formula, space group, theory, Poisson's ratio (Hill average), longitudinal speed of sound in a polycrystal [km/s], transverse speed of sound in a polycrystal [km/s], elastic Debye temperature [K]
HfRuCoAl, F-43m, HSE, 0.233, 6.001, 3.539, 481.9
Ba2ZnSbO6, Fm-3m, GGA-PBEsol, 0.343, 4.935, 2.413, 338.6